{"compound": "La2CrIr3P4", "space_group": "P-4m2", "method": "MACE-MPA-0 (machine-learned potential)", "lowest zone-center optical phonon frequency (negative if imaginary) [cm-1]": 60.98}
{"compound": "PdAg2CuSn2", "space_group": "Immm", "method": "SevenNet-l3i5 (machine-learned potential)", "lowest zone-center optical phonon frequency (negative if imaginary) [cm-1]": 50.49}
{"compound": "Sr3Cu2O5", "space_group": "Immm", "method": "MACE-MPA-0 (machine-learned potential)", "lowest zone-center optical phonon frequency (negative if imaginary) [cm-1]": 79.92}
{"compound": "Ta5Mn4Ni", "space_group": "P4/mmm", "method": "PET-OMat-S (machine-learned potential)", "lowest zone-center optical phonon frequency (negative if imaginary) [cm-1]": 46.83}
{"compound": "Rh3Cd2In", "space_group": "P4/mmm", "method": "hybrid DFT (HSE06)", "lowest zone-center optical phonon frequency (negative if imaginary) [cm-1]": 94.36}
{"compound": "NaAlSi", "space_group": "P4/nmm", "system": "-2% (001) biaxial strain", "method": "PET-OMat-S (machine-learned potential)", "lowest zone-center optical phonon frequency (negative if imaginary) [cm-1]": 119.2}
{"compound": "fluorite-type americium dioxide", "system": "+2.25% (001) biaxial strain", "method": "DFT (r2SCAN)", "lowest zone-center optical phonon frequency (negative if imaginary) [cm-1]": 318.4}
{"compound": "Co6PtNi", "space_group": "Pmm2", "method": "EAM (force field)", "lowest zone-center optical phonon frequency (negative if imaginary) [cm-1]": 75.27}
{"compound": "Ti5Cd3", "space_group": "Cmmm", "method": "hybrid DFT (HSE06)", "lowest zone-center optical phonon frequency (negative if imaginary) [cm-1]": -47.66}
{"compound": "CaCuAsF", "space_group": "P4/nmm", "method": "PET-MAD-S 1.6 (machine-learned potential)", "lowest zone-center optical phonon frequency (negative if imaginary) [cm-1]": 90.78}
{"compound": "Ti3Fe2Pd", "space_group": "P4/mmm", "method": "EAM (force field)", "lowest zone-center optical phonon frequency (negative if imaginary) [cm-1]": 109.4}
{"compound": "KInO2", "space_group": "R-3m", "method": "MACE-MPA-0 (machine-learned potential)", "lowest zone-center optical phonon frequency (negative if imaginary) [cm-1]": -115.8}
{"compound": "NaRb2Ag3BiSb", "space_group": "R3m", "method": "DFT-PBEsol", "lowest zone-center optical phonon frequency (negative if imaginary) [cm-1]": 48.03}
{"compound": "Ru5Al3", "space_group": "Cmmm", "method": "PET-OMat-S (machine-learned potential)", "remark": "not the ground state", "lowest zone-center optical phonon frequency (negative if imaginary) [cm-1]": 103.1}
{"compound": "sodium monouranate", "space_group": "Cmmm", "method": "GAM", "lowest zone-center optical phonon frequency (negative if imaginary) [cm-1]": -44.93}
{"compound": "ScAgS2", "space_group": "P3m1", "method": "DFT-PBEsol", "lowest zone-center optical phonon frequency (negative if imaginary) [cm-1]": 60.39, "mean electronic dielectric constant ε_∞": 8.920, "n_avg (long-wavelength limit, mean over directions)": 2.987}